1. Sc$_{3}$Ge$_{2}$ (scandium germanide) (P4/mbm, #127), (301) surface: r²SCAN surface formation energy 1.49 J/m2
2. La3GaO (Pm-3m), (111) surface: r²SCAN+rVV10 (remark: perhaps lowered by a distortion) surface formation energy 1.14 J/m2